Calculated properties

compound; symmetry; system; method; remark; result
monoclinic Ga2O3; -; C_{O}–Zn_{Ga}, charge +3, at a 4-fold site of Ga and a 3-fold site of O, C1 symmetry, local vibrational mode: the 3rd highest of 3, mostly of atoms other than the defect's C; PBEsol at r2SCAN's lattice; its lab check passed, but had no case like this; harmonic wavenumber 1048 cm-1
yttrium aluminum nitride (YAl3N4); Cm, #8; Ge_{Y} center, ordered alloy; r²SCAN; -; Bader charge of the Ge atom (defect charge +1) 2.02 e
clean α-Al2O3(0001) surface; -; "surface O atom (bonded to 3 Al, and to Hf of the adsorbate; 0.1 Å below the adsorbate-free surface's top heavy atom; one of 3 alike) beside the adsorbed product of the step Hf(NEtMe)4 → Hf(NEtMe)3* + NEtMe*, adsorbate coverage of 0.73 per nm²"; HSE06 ΔSCF on r2SCAN+rVV10 geometries; "its lab check passed, but had no case like this; the product may have lower forms"; "core-level O 1s binding energy (from the vacuum level of the adsorbate-free surface, calibrated to one measured line) 535.68 eV; core-level O 1s binding-energy shift (relative to the substrate's own line) 0.44 eV"
hydroxylated monoclinic-phase HfO2 (-111), OH site density 2.3 per nm² terminal plus 2.3 per nm² bridging; -; reaction O-H* + SiMe2(NMe2)2 → O-SiMe2(NMe2)* + HNMe2 (first ligand exchange), periodic surface cell, 1.31 nm²; RPBE//r2SCAN+rVV10; "not checked against measurements; other bonds change too"; "reaction energy (from the separated reactants to the separated products) -0.54 eV; reaction energy (from the separated reactants to the adsorbed products, before desorption) -0.18 eV; desorption energy of the gaseous product -0.35 eV"
Bi adatom on free-standing monolayer GaS; -; -; r2SCAN+rVV10; such values missed their lab check; "transition level above valence band (+2/+1) -0.82 eV; transition level below conduction band (+2/+1) 3.63 eV; transition level relative to the vacuum level (+2/+1) -7.31 eV; transition level above valence band (+1/0) 1.06 eV; transition level below conduction band (+1/0) 1.75 eV; transition level relative to the vacuum level (+1/0) -5.44 eV"
Ru (0001), bare; -; "reaction Hf(NO3)4 → Hf(NO3)4* (between the inhibitors) at a full inhibitor layer of (dimethylamino)trimethylsilane (bound by SiMe3(NMe2) → SiC5H14N* + ½ H2; 1.9 per nm²), 10 Pa gas pressure, 1.57 nm² cell"; transition-state theory on r2SCAN+rVV10; "not checked against measurements; from a constrained structure, not a true saddle; other bonds change too; the adsorbed precursor is ionized, so this holds only at about one per cell; the inhibitors move aside, over an unknown barrier; the top may be a constrained point on the way into the layer; with estimated vibrations"; "log10 of the net rate per site in s⁻¹, ignoring competing reactions (150 °C) 4.1; log10 of the net rate per site in s⁻¹, ignoring competing reactions (250 °C) 4.0; log10 of the net rate per site in s⁻¹, ignoring competing reactions (350 °C) 4.0"
reaction Hf(N(CH3)2)2(NH2)* + H* → Hf(N(CH3)2)(NH2)* + HN(CH3)2* on Hf/N-terminated HfN(100); -; -; harmonic transition-state theory on r2SCAN+rVV10//rev-vdW-DF2; "the same calculation in rev-vdW-DF2 missed its lab check on barriers; the program warned about an electronic state; only an estimate, as no saddle converged"; log10 of the backward rate constant in s⁻¹ (300 °C, per site at unit coverages) 5.5
calcium aluminum silicide (CaAl2Si2); P-3m1, #164; DFT-r2SCAN optimised crystal structure; PBEsol + Boltzmann transport with a constant mean free path; not checked against measurements; "transverse orbital magnetoresistance Δρ/ρ (averaged over three axes, with field times mean free path at 100 T nm) 2.6 %; transverse orbital magnetoresistance Δρ/ρ (averaged over three axes, with field times mean free path at 1000 T nm) 85 %; longitudinal orbital magnetoresistance Δρ/ρ (averaged over three axes, with field times mean free path at 100 T nm) 0.79 %; longitudinal orbital magnetoresistance Δρ/ρ (averaged over three axes, with field times mean free path at 1000 T nm) 13 %"
ZnTe; F-43m; 30° Shockley partial, Burgers vector 1/6⟨112⟩, line along ⟨110⟩, glide plane (111), lowest core structure found, dipole array with cores 21 Å apart; dielectric-dependent r2SCAN hybrid on r2SCAN geometries; not checked against measurements; line energy (core, elastic and stacking fault parts, mean of the Te and Zn cores) 0.288 eV/Å
reaction Cu(acac)2* → Cu(CH3C(O)CHC(CH2)O)(acac)* + H* on Al-terminated θ-CuAl2(001); -; acac: acetylacetonate; harmonic transition-state theory on rev-vdW-DF2; "this method missed its lab check on barriers; it probably has a faster way to split"; log10 of the reaction probability per collision from the gas (300 °C) 0.0
gaseous Y(SMe)3; -; name: tris(methanethiolato)yttrium; ωB97X-D3(BJ); -; "Hirshfeld charge on the Y atom 0.68 e; Hirshfeld charge on each methanethiolato ligand -0.23 e"
bare (110) face of RuAl; -; "surface Ru atom (bonded to H, 6 Al and 4 Ru; 0.1 Å above the adsorbate-free surface's top heavy atom; one of 2 alike) beside reacted SiH3(NiPr2) (split into C6H15NSi (on Al and Ru) and 2 × H (on Ru)), adsorbate coverage of 1.00 per nm²"; PBEsol ΔSCF on r2SCAN+rVV10 geometries; "its lab check passed, but had no case like this; its calibration, in a metal, may not carry over; other products may be lower"; core-level Ru 3d5/2 binding energy (from the Fermi level, calibrated to one measured line) 278.69 eV
O-loss channel forming Ti(OH)⁻ in DEA to gaseous TiO(OH); -; -; PBE0-D3(BJ)//ωB97X-D3(BJ); not checked against measurements; thermochemical threshold energy at 0 K 6.03 eV
a free-standing (111) film of 2 cation layers cut from polar orthorhombic (Pca21) Hf0.5Zr0.5O2; -; polar axis c, Hf and Zr in alternate planes, with 4 × (O replaced by 2 F) on each face per 45 Å² cell; r2SCAN+rVV10; "not checked against measurements; it may have no barrier to the lower form; only metastable"; "vacuum level at the polarization's positive face minus that at its negative face -0.43 eV; change in ionisation energy from the bare film (from the bulk band edge, mean of both faces) 2.71 eV"
gaseous FeI(CO)2; -; name: dicarbonyliodoiron; PBE0-D3(BJ)//ωB97X-D3(BJ); not checked against measurements; "vertical ionization energy 8.16 eV; adiabatic ionization energy 7.82 eV; adiabatic electron affinity 2.17 eV"
c-Si; -; C_{Si}–In_{Si}, charge -1, atom: C with 3 Si at 1.95 Å and 1 In at 2.31 Å, part of the defect; HSE06 ΔSCF on r2SCAN geometries; "such values missed their lab check; one k-point can split like atoms by about 0.3 eV"; core-level C 1s binding-energy shift (relative to C on Si's site at charge 0) -1.04 eV